Crystal; Space group; Case; Method; Remark; Result; lab value
ThIr3B2; P6/mmm; -; r2SCAN+rVV10; -; "largest site-resolved magnetic moment 0.11 μ_B; magnetisation μ0M 0.03 T; spin polarization ratio at the Fermi energy (absolute value) 10 %; ferromagnetic stabilization energy relative to the lowest competing magnetic order 5 meV per magnetic atom"; -
CaMg2Al20; Pmma; -; the learned potential PET-MAD, at its own relaxed structure and not DFT's; -; "MLIP-relaxed volume 17.42 Å^3/atom; ML-potential energy of formation for structures optimised with the same potential -0.015 eV/atom; energy relative to competing phases from a machine-learning potential at its own optimized geometries 36 meV atom⁻¹"; -
LaPtIn; P-62m; -; DFT (r2SCAN); -; formation enthalpy -1.1 eV/atom; -
Na3Al3(PO4)4; P-1, triclinic; -; DFT (r2SCAN); -; formation enthalpy -2.7 eV/atom; -
CuGaO2 with Mg impurities at 10^17 cm⁻³, obtained under growth conditions of T = 630 °C, anion share 0 and Cu share 1; -; -; VASP (PBEsol); an upper limit; log₁₀(compensating charge density/cm⁻³) 12; -
La2Ru2Al3; I2_13, cubic; (100) slab; DFT (r2SCAN); -; surface energy γ 0.5 J m-2; -
Cs2Cd2O3; P2_1/m, monoclinic; -; hybrid DFT (HSE06); -; calculated electronic band gap 2.3 eV; -
⅔ CN + ⅓ Sb on the Si face of 3C-SiC(111) at −2.5% strain; -; -; VASP (PBE); -; "energy change upon grafting 0.617 eV per site; ionisation potential Ip 8.80 eV; χ 7.64 eV"; -
BaPd2; Imma; (121) surface; r2SCAN+rVV10; -; WF 3.1 eV; -
Na4MoO5; P-1; interstitial Na; DFT (r2SCAN); -; "Na binding energy (one added atom) -0.40 eV; insertion voltage for a single Na atom -0.40 V; excess volume of the cell with one added Na atom over the pristine cell 41.9 Å3; change in total magnetic moment of the cell on adding one Na atom 1 μ_B"; -
SiO2: α-quartz with 2 N and 1 O added, structure a26502; -; -; our DFT code (PBEsol); -; energy relative to the starting structure -1.37 eV; -
RbBeVO4; F-43m, cubic; -; DFT (r2SCAN); -; atomic volume 16 Å^3/atom; -
Rb2TeI6; Fm-3m, cubic; -; hybrid DFT (HSE06); -; calculated min. direct gap 2.09 eV; -
LaZrNb8; P4/nmm; -; DFT (PBE); -; net spin moment 0.0 μ_B/atom; -
YTa6Ru3; P4/mmm, tetragonal; -; DFT (r2SCAN); -; formation enthalpy -0.3 eV/atom; -
PaON; P4/nmm, tetragonal; -; hybrid DFT (HSE06); -; calculated min. direct gap 3.10 eV; -
Li2TiCl6; C2/m; -; vdW-DF-cx; -; formation enthalpy -1.8 eV/atom; -
demicheleite-(Cl) (BiSCl); -; (100) slab; r2SCAN+rVV10; -; surface energy γ 0.2 J m-2; -
AcCuS2; P2_1/c, monoclinic; -; DFT (r2SCAN); -; atomic volume 24 Å^3/atom; -
MgTeF6; R-3, rhombohedral; -; DFT (r2SCAN); -; "crystal density 3.86 g/cc; signed distance to the hull of all other phases (positive above) 101 meV atom⁻¹; atomization energy per atom 3.89 eV/atom"; -
Rb2SeF6; Fm-3m; -; r2SCAN+rVV10; -; formation enthalpy -2.4 eV/atom; -
Li3SiBO5; Pna21; neutral Si vacancy, Si-rich; DFT (r2SCAN); -; formation energy E_f 12.6 eV; -
RbHS; Pnma, orthorhombic; -; DFT (r2SCAN); -; formation enthalpy -0.9 eV/atom; RbHS (R-3m): formation enthalpy -62.4 kcal/mol (298 K)
2e15 cm⁻³ doped 4H-BP of thickness 20 µm; -; -; DFT (PBEsol); -; energy of formation from the binary constituents 2.0 meV atom⁻¹; -